Computed values

| formula | space group | system | theory | DOS within ~0.4 eV of EF [states/eV per atom] |
|---|---|---|---|---|
| HfZr₄MoN₆ | No. 156 | lead substituting for zirconium (site 1 of 4), 1 in 16 | r2SCAN+SOC | 0.353 |
| molybdenum diphosphide | No. 36 | cadmium substituting for molybdenum, 1 in 12 | HISS | 0.132 |
| Mo₅Ge₃C | No. 193 | lead substituting for molybdenum (8-fold site), 1 in 20 | hybrid DFT (HSE06) | 0.521 |
| WRu₃CoSi₅ | No. 99 | - | r2SCAN+SOC | 0.438 |